DFT results

When ScTe<sub>3</sub> (Cmcm) is calculated with r2SCAN+rVV10, the exfoliation energy per unit area is 24.3 meV/Å^2, the E<sub>exf</sub> per atom is 55 meV atom⁻¹, the N(E<sub>F</sub>) of the monolayer is 0.23 per eV per atom, the work function of the layer is 4.78 eV and the layer thickness z<sub>max</sub> − z<sub>min</sub> from atomic coordinates is 8.67 angstrom.

We ran r2SCAN+rVV10 on PtSe2 (P-3m1) and found that its exfoliation energy per unit area is 22.1 meV/Å^2, its E<sub>exf</sub> per atom is 89 meV atom⁻¹ and its monolayer ionization energy is 5.96 eV.

When NbTe<sub>2</sub> (R3m) is calculated with r2SCAN+rVV10, the exfoliation energy per unit area is 22.5 meV/Å^2, the E<sub>exf</sub> per atom is 89 meV atom⁻¹ and the monolayer ionization energy is 5.19 eV.

We ran r2SCAN+rVV10 on UHIBr (R3m) and found that its exfoliation energy per unit area is 14.4 meV/Å^2, its E<sub>exf</sub> per atom is 51 meV atom⁻¹ and its work function difference ΔΦ between the two faces of the monolayer is 0.05 eV.

When Tl2IF5 (P-1) is calculated with r2SCAN+rVV10, the exfoliation energy per unit area is 26.0 meV/Å^2, the E<sub>exf</sub> per atom is 85 meV atom⁻¹ and the monolayer ionization energy is 6.06 eV.

We ran r2SCAN+U+rVV10 on ZnCo(TeO<sub>3</sub>)Br<sub>2</sub> (Pccn) and found that its exfoliation energy per unit area is 16.9 meV/Å^2, its E<sub>exf</sub> per atom is 43 meV atom⁻¹, its monolayer ionization energy is 7.04 eV and its E<sub>vac</sub> − E<sub>CBM</sub> (monolayer) is 3.57 eV.

We ran r2SCAN+rVV10 on Ba4PdPt (C2/m) and found that its exfoliation energy per unit area is 32.9 meV/Å^2, its E<sub>exf</sub> per atom is 196 meV atom⁻¹, its exfoliation energy relative to a lower-energy bulk stacking is 33.1 meV/Å^2, its N(E<sub>F</sub>) of the monolayer is 0.91 per eV per atom and its work function of the layer is 2.46 eV.

When AgV<sub>2</sub>S<sub>4</sub> (P3m1) is calculated with r2SCAN+rVV10, the exfoliation energy per unit area is 26.9 meV/Å^2, the E<sub>exf</sub> per atom is 35 meV atom⁻¹, the exfoliation energy relative to a lower-energy bulk stacking is 27.4 meV/Å^2, the N(E<sub>F</sub>) of the monolayer is 0.30 per eV per atom and the work function of the layer is 5.96 eV.

We ran r2SCAN+rVV10 on TaSe2 (R3m) (layer: kind 1 of 2) and found that its exfoliation energy per unit area is 24.4 meV/Å^2, its E<sub>exf</sub> per atom is 85 meV atom⁻¹, its N(E<sub>F</sub>) of the monolayer is 0.57 per eV per atom, its work function of the layer is 4.78 eV and its layer thickness z<sub>max</sub> − z<sub>min</sub> from atomic coordinates is 3.26 angstrom.

When MnRhSe<sub>4</sub> (P2/m) is calculated with r2SCAN+rVV10, the exfoliation energy per unit area is 27.6 meV/Å^2, the E<sub>exf</sub> per atom is 104 meV atom⁻¹, the E<sub>exf</sub> (unrelaxed layer) is 36.1 meV/Å^2, the N(E<sub>F</sub>) of the monolayer is 0.51 per eV per atom and the work function of the layer is 5.63 eV.

We ran r2SCAN+rVV10 on BaSrIrGa (R3m) and found that its exfoliation energy per unit area is 37.3 meV/Å^2, its E<sub>exf</sub> per atom is 152 meV atom⁻¹, its work function difference ΔΦ between the two faces of the monolayer is 0.08 eV, its layer thickness z<sub>max</sub> − z<sub>min</sub> from atomic coordinates is 4.02 angstrom and its monolayer strain on release from the crystal is 1.4 %.

When CrTi<sub>3</sub>Se<sub>8</sub> (R-3m) is calculated with r2SCAN+rVV10, the exfoliation energy per unit area is 19.1 meV/Å^2, the E<sub>exf</sub> per atom is 68 meV atom⁻¹, the exfoliation energy relative to a lower-energy bulk stacking is 21.7 meV/Å^2, the N(E<sub>F</sub>) of the monolayer is 0.24 per eV per atom and the work function of the layer is 5.91 eV.

When Rh<sub>2</sub>AsTe (P4mm) is calculated with r2SCAN+rVV10, the exfoliation energy per unit area is 31.2 meV/Å^2, the E<sub>exf</sub> per atom is 123 meV atom⁻¹, the N(E<sub>F</sub>) of the monolayer is 0.32 per eV per atom, the work function difference ΔΦ between the two faces of the monolayer is 0.59 eV and the layer thickness z<sub>max</sub> − z<sub>min</sub> from atomic coordinates is 2.99 angstrom.

When PtSO<sub>4</sub> (Ibam) is calculated with r2SCAN+rVV10, the exfoliation energy per unit area is 19.5 meV/Å^2, the E<sub>exf</sub> per atom is 58 meV atom⁻¹ and the monolayer ionization energy is 7.27 eV.

When V<sub>2</sub>Te<sub>3</sub> (C2/m) is calculated with r2SCAN+rVV10, the exfoliation energy per unit area is 19.5 meV/Å^2, the E<sub>exf</sub> per atom is 70 meV atom⁻¹ and the monolayer ionization energy is 5.01 eV.

When C6H5O3PSn (Cc) is calculated with r2SCAN+rVV10, the exfoliation energy per unit area is 11.2 meV/Å^2, the E<sub>exf</sub> per atom is 11 meV atom⁻¹ and the E<sub>exf</sub> (unrelaxed layer) is 13.6 meV/Å^2.

We ran r2SCAN+rVV10 on C<sub>5</sub>H<sub>6</sub>O<sub>6</sub>U (P2<sub>1</sub>/c) and found that its exfoliation energy per unit area is 14.5 meV/Å^2, its E<sub>exf</sub> per atom is 34 meV atom⁻¹ and its monolayer ionization energy is 7.76 eV.

When TiVSe<sub>4</sub> (P2/m) is calculated with r2SCAN+rVV10, the exfoliation energy per unit area is 22.5 meV/Å^2, the E<sub>exf</sub> per atom is 78 meV atom⁻¹, the N(E<sub>F</sub>) of the monolayer is 0.22 per eV per atom, the work function of the layer is 5.62 eV and the net magnetic moment of the monolayer is 1.21 μB per formula unit.

When Zr<sub>3</sub>TeCl<sub>7</sub> (P3m1) is calculated with r2SCAN+rVV10, the exfoliation energy per unit area is 9.6 meV/Å^2, the E<sub>exf</sub> per atom is 40 meV atom⁻¹ and the exfoliation energy relative to a lower-energy bulk stacking is 9.9 meV/Å^2.

When CdSnSCl2 (Cmcm) is calculated with r2SCAN+rVV10, the exfoliation energy per unit area is 24.8 meV/Å^2, the E<sub>exf</sub> per atom is 94 meV atom⁻¹, the E<sub>exf</sub> (unrelaxed layer) is 30.5 meV/Å^2 and the monolayer ionization energy is 6.42 eV.

We ran r2SCAN+rVV10 on NpO<sub>2</sub>(SeO<sub>3</sub>) (P2<sub>1</sub>/m) and found that its exfoliation energy per unit area is 25.7 meV/Å^2, its E<sub>exf</sub> per atom is 71 meV atom⁻¹ and its monolayer ionization energy is 6.67 eV.

When Hg<sub>2</sub>ZnF<sub>8</sub> (P-1) is calculated with r2SCAN+rVV10, the exfoliation energy per unit area is 37.9 meV/Å^2, the E<sub>exf</sub> per atom is 106 meV atom⁻¹ and the E<sub>exf</sub> (unrelaxed layer) is 53.2 meV/Å^2.

When ScSe (Cmcm) is calculated with r2SCAN+rVV10, the exfoliation energy per unit area is 21.5 meV/Å^2, the E<sub>exf</sub> per atom is 74 meV atom⁻¹, the exfoliation energy relative to a lower-energy bulk stacking is 42.8 meV/Å^2, the N(E<sub>F</sub>) of the monolayer is 0.47 per eV per atom and the work function of the layer is 3.56 eV.

When NaY(IO<sub>3</sub>)<sub>4</sub> (Cc) is calculated with r2SCAN+rVV10, the exfoliation energy per unit area is 58.4 meV/Å^2, the E<sub>exf</sub> per atom is 56 meV atom⁻¹ and the work function difference ΔΦ between the two faces of the monolayer is 0.17 eV.